Computed values

[r²SCAN+D3(BJ)] ordered W₀.₇₅Mo₀.₂₅S₂ (space group Imm2), at 2 GPa: first-shell W bond distance (max.) = 2.399 Å, dilatation ΔV/V = -3.526 %
[PET-OMat-S (machine-learned potential)] GaB₄As₃P₂ (space group R3m): arithmetic mean of the Voigt and Reuss shear moduli = 71.88 GPa, E_Hill = 178.3 GPa, C11 = 211.3 GPa, C12 = 35.89 GPa, C13 = 79.85 GPa, C33 = 226.3 GPa
[PBEsol] MnFe₅PtCo (space group Amm2), at 2.5 GPa: average volume per atom = 11.7 Å³ per atom
[HSE06+D3] C₆H₃Cl₃ (space group C2/c): d_min(H–first shell) = 1.082 Å, first-shell H bond distance (max.) = 1.082 Å
[r2SCAN] Fe₈Pt (space group I4/mmm), spins ferromagnetic: E_f = -0.11 eV/atom
[LDA] Al₃Ga₃S₆TeSe₂ (space group Cm), +2% biaxial strain in the (001) plane: harmonic mean of the directional hole effective masses = 0.791 m_0
[HSE06] LiNb₁₃O₃₃ (space group C2/m), +0.75% shear strain between [100] and [010] (remark: doubtful: the cells may differ in a second way, such as a distortion that only some of them made, so their differences needn't come from the stated change): theoretical min. direct gap = 3.764 eV, harmonic mean of the directional hole effective masses = 7.361 m_0, strain energy = -0.120 meV/atom
[PBEsol] Cs2CuAsCl6 (space group Fm-3m): average volume per atom = 25.1 Å³ per atom
[r2SCAN] Mo₃B₂ (space group P4/mbm): theoretical energy band gap = 0.00 eV
[optB88-vdW] IrAlCl₆ (space group C2/m): average volume per atom = 22.3 Å³ per atom
[SevenNet-l3i5 (machine-learned potential)] ordered InAs₀.₅Sb₀.₅ (space group R3m): average volume per atom = 33.1 Å³ per atom
[LDA] K₂HfTaO₆ (space group P4/mmm): theoretical energy band gap = 0.00 eV